Mn₇Fe(1 1 1) surface in Fm3̄m, cubic / DFT-r2SCAN (remark: on the Mn3Fe side of (111), next to Mn) / r2SCAN CH₄(g) dissociative chemisorption barrier: 0.827 eV / r2SCAN transition-state energy for CH₄ dissociation: 0.83 eV
Ti₃Ga₃Al₂(1 1 2) surface in Pmmm, orthorhombic / DFT-r2SCAN (remark: on (112), next to Ti) / r2SCAN CH₄(g) dissociative chemisorption barrier: 0.525 eV / r2SCAN transition-state energy for CH₄ dissociation: 0.53 eV
NbCoB3 in Cmcm, (010) surface / DFT-r2SCAN (remark: on (010), next to Co) / r2SCAN CH₄(g) dissociative chemisorption barrier: 0.933 eV / r2SCAN activation energy for dissociation of adsorbed CH₄: 1.01 eV / r2SCAN transition-state energy for CH₄ dissociation: 0.93 eV
Sc₂O(0 0 1) surface in I4₁/amd, tetragonal / DFT-r2SCAN (remark: on (001), next to Sc) / r2SCAN CH₄(g) dissociative chemisorption barrier: 0.629 eV / r2SCAN energy of CH₄ fragments coadsorbed on neighboring sites: -1.48 eV / r2SCAN transition-state energy for CH₄ dissociation: 0.63 eV
Ge₃As₂P(2 0 1̄) surface in C2/m, monoclinic / DFT-r2SCAN (remark: on (20−1), nearest to P) / r2SCAN CH₄(g) dissociative chemisorption barrier: 3.149 eV / r2SCAN transition-state energy for CH₄ dissociation: 3.15 eV
Hf₃Ni₅(0 0 1) surface in Cmcm, orthorhombic / DFT-r2SCAN (remark: on the Ni side of (001), C next to Hf, H to Hf and Ni) / r2SCAN CH₄(g) dissociative chemisorption barrier: 0.679 eV / r2SCAN transition-state energy for CH₄ dissociation: 0.68 eV
Ti₅Mo(0 0 1) surface in P1̄, triclinic / DFT-r2SCAN (remark: on (001), next to Ti) / r2SCAN CH₄(g) dissociative chemisorption barrier: 0.144 eV / r2SCAN energy of CH₄ fragments coadsorbed on neighboring sites: -1.45 eV / r2SCAN transition-state energy for CH₄ dissociation: 0.14 eV
LaY(0001) surface in R3m, rhombohedral / DFT-r2SCAN (remark: on the second side of (0001), next to La) / r2SCAN CH₄(g) dissociative chemisorption barrier: 0.815 eV / r2SCAN energy of CH₄ fragments coadsorbed on neighboring sites: -0.81 eV / r2SCAN transition-state energy for CH₄ dissociation: 0.81 eV